{"compound": "InSeCl7", "space_group": "P1", "method": "SG4", "remark": "doubtful", "hole mass (harmonic mean over directions) [m_e]": 4.809}
{"compound": "In5AlN3P3", "space_group": "P3m1", "method": "r2SCAN+rVV10", "density of states within about 0.4 eV of the Fermi level [states/eV per atom]": 0.053}
{"compound": "AgCuBi2O2S2", "space_group": "P-4m2", "method": "DFT-LDA", "hole mass (harmonic mean over directions) [m_e]": 0.509}
{"compound": "Fe3Ni5", "space_group": "R-3m", "method": "DFT (PBEsol)", "volume [Å³/atom]": 10.7}
{"compound": "barium strontium magnesium germanide Ba4Sr3MgGe4", "space_group": "Pm", "system": "(001) in-plane biaxial strain of +0.75%", "method": "HSE06 hybrid DFT", "theoretical smallest direct gap [eV]": 0.527, "energy relative to the unstrained cell [meV/atom]": 0.522, "mean in-plane stress, positive in tension [GPa]": 0.358}
{"compound": "CdZnTe2", "space_group": "R3m", "system": "-3% biaxial strain in the (0001) plane, other dimensions held", "method": "bond-order (force field)", "remark": "without LO-TO splitting", "highest zone-center phonon frequency [cm-1]": 242}
{"compound": "Ga3Se2S", "space_group": "P3m1", "system": "+1.5% biaxial strain in (0001), no Poisson relaxation", "method": "r2SCAN+D3(BJ)", "mean electron effective mass [m_e]": 0.20}
{"compound": "tin telluride Sn3Te4", "space_group": "R-3m", "system": "(0001) in-plane biaxial strain of +0.75%", "method": "r2SCAN+rVV10", "volume [Å³/atom]": 33.2}
{"compound": "In2Ga2AsSb3", "space_group": "P4mm", "method": "AM05", "remark": "doubtful: it includes the strain energy of another functional's geometry", "formation energy [eV/atom]": 0.06}
{"compound": "Ca3Ta2O3S4", "space_group": "P63", "method": "BEEF-vdW", "formation energy [eV/atom]": -2.18}
{"compound": "Rh-Cu-Al compound Rh4CuAl5", "space_group": "P4/mmm", "system": "(001) in-plane biaxial strain of +1.2%", "method": "BLYP", "volume [Å³/atom]": 14.2}
{"compound": "GeSi4C5", "space_group": "Cm", "system": "constrained to the SnSi4C5 lattice", "method": "HSE06@PBE", "theoretical band gap [eV]": 2.30}
{"compound": "SrMnGa", "space_group": "P4/nmm", "method": "HSE06 hybrid DFT", "density of states within about 0.2 eV of the Fermi level [states/eV per atom]": 0.271, "spin polarisation near the Fermi level [%]": 95.72, "largest spin moment on one atom [μB]": 4.149}
{"compound": "Ti-Mo-Rh compound Ti2MoRh", "space_group": "Fm-3m", "method": "DFT-LDA", "density of states within about 0.4 eV of the Fermi level [states/eV per atom]": 0.821}
{"compound": "Zr3NbAl2C2", "space_group": "P3m1", "method": "BEEF-vdW", "volume [Å³/atom]": 16.6}
{"compound": "Fe-Co-Pt-Ni compound Fe6CoPt2Ni", "space_group": "P4mm", "method": "MGGAC", "net magnetic moment [μB/atom]": 2.10}